Computed values

According to r2SCAN meta-GGA, Si in place of Al, Ga or In at the interface of In0.5Al0.5P on In0.5Ga0.5P(001) (1.55×10¹⁴ per cm²) has an energy relative to the main interface site (in place of In, in the first atomic layer of In0.5Al0.5P) of 0.18 eV, an energy relative to the main interface site (in place of Al, in the interior of In0.5Al0.5P) of 0.34 eV and an energy relative to the main interface site (in place of In, in the interior of In0.5Al0.5P) of 0.17 eV.

According to r2SCAN+rVV10, the Hf-terminated SrHfO3(101) (orthorhombic perovskite type)–CuZn(110) interface (remark: this method failed a lab check: a work of adhesion's change between two substrates) has a work of separation of 1.13 J/m², a work of adhesion (at most twice the metal's surface energy) of 1.13 J/m² and a contact angle of 107 degrees.

According to r2SCAN+rVV10 with HSE06 band edges, P6_3mc CdSe(11-20) on a Pca2_1 ZrO2(100) substrate has a valence offset (film less substrate) of 2.21 eV and a conduction offset (film less substrate) of -1.83 eV.

According to r2SCAN meta-GGA, VCoSi/In2AsP(110) has an interface energy of 1.49 J/m².

At the r2SCAN+rVV10 level, the P6_3/mmc Mg(10-11)/Cmcm ZrSi2(021) interface shows a work of separation of 1.91 J/m², a shortest distance across of 2.59 Å and a contact potential of -1.03 eV.

According to r2SCAN+rVV10, the P4/mcc NbTe4(100)/Im-3m Cr(100) interface has a work of separation of 1.56 J/m², a shortest distance across of 2.61 Å and a contact potential of 1.07 eV.

At the r2SCAN+rVV10 level, the P6_3/mmc Lu(0001)/Pnma SrY2O4(100) interface (remark: this method failed a lab check: work of separation) shows a work of separation of 1.70 J/m².

According to a dielectric-dependent hybrid+SOC, the SrZrO3–KTaO3 heterointerface on KTaO3(001) has a hole barrier from the first layer into the second of -0.212 eV, a calculated first layer's gap of 5.897 eV and a calculated second layer's gap of 3.775 eV.

At the HSE06+SOC level, Al0.5Ga0.5N/GaN on GaN(10−10) shows an electron barrier from the first layer into the second of -0.504 eV, a calculated first layer's gap of 3.979 eV and a calculated second layer's gap of 3.222 eV.

According to HSE06+SOC, Al0.3125Ga0.6875P/ZnS on ZnS(110) (remark: this method failed a lab check: barrier for electrons) has an electron barrier from the first layer into the second of 0.320 eV.

According to r2SCAN+rVV10, the Fd-3m Ti2C(111)/Pm-3m LaPd3(111) interface has a work of separation of 3.81 J/m², a shortest distance across of 2.71 Å and a contact potential of 1.08 eV.

At the r2SCAN meta-GGA level, HfN/CdS(0001) shows an interface energy of 0.28 J/m².

At the r2SCAN meta-GGA level, 4H-SiC with a B0.8Mg0.2O1.4 overlayer (remark: a learned potential made the glass) shows an insulator density of 1.877 g/cm³ and an insulator's optical permittivity of 2.125.

At the r2SCAN with HSE06 band edges level, Y3Al on HfO2 (remark: a learned potential made the glass; doubtful) shows a hole barrier of 4.583 eV.

At the r2SCAN+rVV10 level, the P-3m1 Pr2O3(0001)/P-31m SrSb2O6(11-20) interface shows a work of separation of 1.96 J/m², a shortest distance across of 1.94 Å and an interface dipole of -1.90 eV.

At the r2SCAN+rVV10 level, the Ti2N(101) (anti-rutile type)–Y(0001) interface shows a work of separation of 2.74 J/m², a work of adhesion (at most twice the metal's surface energy) of 2.42 J/m², a contact angle of 0 degrees and a spacing of 2.04 Å.